Calculated properties

At the MACE-MPA-0 (machine-learned potential) level, Pd2AuIn4 (C2/m) shows a formation energy from the elements of -0.4 eV/atom. According to HSE06+BSE, ZnAl2O4 spinel (Fd-3m) (-1% biaxial strain in the (110) plane) has a n at 589 nm including e–h interaction of 1.828. Experimentally, unstrained ZnAl2O4 (spinel, Fd-3m) has a refractive index of 1.782 (at 589 nm). According to WC, TaMoCuPt (Pmmm) has a formation energy from the elements of -0.2 eV/atom. According to LAK, ZrHf₂Mo (P4/mmm) has a volume per atom of 22 Å^3/atom.